## orthorhombic Sc3 Se2 Si1 (Immm, No. 71), (001) facet, d_slab = 11.5 Å
HSE06 results
WF: 2.9 eV

## tetragonal B2 Cr1 W1 (I41md, No. 109), (110) facet, d_slab = 6.4 Å
HISS results
WF: 4.9 eV

## tetragonal Au2 Ga1 La1 Zn1 (I-4m2, No. 119), (100) facet, d_slab = 8.6 Å
r2SCAN+SOC results
WF: 3.8 eV

## Ca2 Rh1 Zn3, thin film exposing the (10-10) face, roughly 9 angstroms thick, using the ordered phase's crystallographic axes
optB88-vdW results
WF: 2.8 eV

## full-Heusler MgPd2Sb, (110) facet, d_slab = 6.8 Å
MGGAC results
WF: 4.6 eV

## Pt2 Sn1 Y1, thin film exposing the (10-10) face, ~12 Å thick, outermost Pt replaced by Au
r2SCAN results
WF: 3.7 eV

## tetragonal La1 Mg8 (I4/mmm, No. 139), (110) facet, d_slab = 13.6 Å
HSEsol results
WF: 3.4 eV

## Ni1 Si1, thin film exposing the (001) face, ~8 Å thick, outermost Ni replaced by Co
r2SCAN results
WF: 4.6 eV

## monoclinic Ag1 Pd1 S4 (P2/c, No. 13), (010) facet, d_slab = 3.9 Å
N12 results
WF: 5.1 eV

## cubic Mo1 Nb1 (Pm-3m, No. 221), (110) facet, d_slab = 13.6 Å
LDA results
WF: 4.8 eV

## CTa2, (11-20) film, about 8 Å thick, with Cr for the outermost Ta
PBEsol results
WF: 4.3 eV

## Cl6 Cs1 Re1, thin film exposing the (11-20) face, thickness ≈ 14 Å, indices referred to the ordered cell, I substituted for the outermost Cl
r2SCAN results
WF: 6.3 eV

## tetragonal Co1 La1 O1 P1 (P4/nmm, No. 129), (100) facet, d_slab = 7.8 Å
PBEsol results
WF: 3.6 eV

## hexagonal Au3 Pd1 (P63/mmc, No. 194), (10-10) facet, d_slab = 9.8 Å
HSE06 results
WF: 5.2 eV

## Sr2Ag2In, (101) film, about 9 Å thick (on the ordered crystal's own axes), with Ca for the outermost Sr
rev-vdW-DF2 results
WF: 3.1 eV

## orthorhombic MnNiGe (Pnma), (010) surface, 3.6 Å film
N12 results
WF: 4.1 eV

## In6Ga2Bi (C2/m), (010) surface, 9.4 Å film
HSE06 results
WF: 4.0 eV

## tetragonal In2 Pd1 (I4/mcm, No. 140), (100) facet, d_slab = 9.8 Å
r2SCAN results
WF: 4.0 eV

## tetragonal Mo1 Nb4 (I4/m, No. 87), (110) facet, d_slab = 10.3 Å
HSE06 results
WF: 3.7 eV

## tetragonal Au4 Rh1 (I4/m, No. 87), (101) facet, d_slab = 10.2 Å
r2SCAN+SOC results
WF: 5.3 eV

## Sc5MoN6 (C2/m), (010) surface, 4.7 Å film
HSE12s results
remark: doubtful
WF: 2.3 eV

## monoclinic Mo2 N3 (Cm, No. 8), (010) facet, d_slab = 12.8 Å
r2SCAN results
WF: 4.1 eV

## trigonal Ir2 Rh7 (P-31m, No. 162), (11-20) facet, d_slab = 4.6 Å
HSE06 results
WF: 5.1 eV

## trigonal Ge3 Ni1 Pt2 Ti3 (P3m1, No. 156), (11-20) facet, d_slab = 6.2 Å
HSE06 results
WF: 4.3 eV

## tetragonal Ge1 Mo1 Si1 (P4/nmm, No. 129), (100) facet, d_slab = 3.4 Å
LDA results
remark: doubtful
WF: 4.6 eV

## Ti3Fe2Pd, (110) film, about 8 Å thick (on the ordered crystal's own axes), with Co for the outermost Fe
AM05 results
WF: 3.7 eV

## rhombohedral Hf3 N2 (R-3c, No. 167), (10-11) facet, d_slab = 6.8 Å
r2SCAN results
WF: 3.1 eV

## Mg2LaSnGe (I4mm), (100) surface, 13.2 Å film
HSE06 results
WF: 3.7 eV

## cubic N1 Sc6 Sn2 (Fm-3m, No. 225), (111) facet, d_slab = 5.1 Å
r2SCAN+D3(BJ)-ATM results
WF: 3.9 eV

## cubic Mo1 Rh1 Ta1 Ti1 (F-43m, No. 216), (110) facet, d_slab = 4.4 Å
r2SCAN results
WF: 4.4 eV

## orthorhombic Au1 Pt3 (Pmmm, No. 47), (110) facet, d_slab = 4.6 Å
TASK results
WF: 5.4 eV

## orthorhombic Cu1 Ga1 Zn3 (Cmcm, No. 63), (100) facet, d_slab = 8.6 Å
r2SCAN results
WF: 4.6 eV